{"compound": "orthorhombic Ba2SrAu3In9", "space_group": "Fmm2", "method": "DFT-HSE06", "remark": "doubtful: it includes the strain energy of another functional's geometry", "energy of mixing from BaAuIn3 and SrAuIn3 in the I4mm structure [meV/atom]": 2.211}